HSE06 ΔSCF on r2SCAN+rVV10 geometries predicts that a surface Zn atom (bonded to 3 O, and to N of the adsorbate; 0.2 Å above the adsorbate-free surface's top heavy atom) beside the adsorbed product of the step SiMe3(NMe2) → SiMe3* + NMe2* on bare (10-10) facet of hexagonal wurtzite ZnO (coverage = 0.75/nm2) (remark: its lab check passed, but had no case like this; the product may have lower forms) has a XPS chemical shift of Zn 2p3/2 from the substrate component of 0.83 eV.
r2SCAN-D4//ωB97X-D3(BJ) gives the gas-phase dissociative ionization e⁻ + HfCpCl3 → HfCl3⁺ + Cp + 2 e⁻ (remark: not checked against measurements) a 0 K thermochemical limit for the reaction of 12.09 eV.
rev-vdW-DF2 predicts that the band of the antisymmetric deformation of CH3 bonded to Si (6 modes per cell) at the reacting site after the step O-H* + SiMe3(NMe2) → O-SiMe3* + HNMe2 on hydroxylated monoclinic ZrO2(-111), with 4.5 bridging OH per nm² (1.3 nm² cell) (remark: such values missed their lab check in r2SCAN+rVV10; the product may have lower forms) has a harmonic vibrational frequency (intensity-weighted average) of 1405 1/cm.
r2SCAN ΔSCF on r2SCAN+rVV10 geometries predicts that a C atom (bonded to 3 H and O; one of 4 alike) of intact adsorbed Hf(OMe)4 on amorphous Al2O3 with 7.2 OH per nm² (coverage 0.90 per nm²) (remark: not checked against measurements; one small patch, and a learned potential made the glass; the surface is metastable, as it has a lower form; partly dissociated, with a bond stretched by over 18%; a bond of the surface opens) has a C 1s core-electron binding energy shift (ΔCEBE) from C bonded to 3 H and O in an isolated Hf(OMe)4 molecule of -0.63 eV, an initial-state part of the C 1s shift (relative to C bonded to 3 H and O in gaseous Hf(OMe)4) of 0.20 eV and a final-state (screening) part of the C 1s shift (relative to C bonded to 3 H and O in gaseous Hf(OMe)4) of -0.83 eV.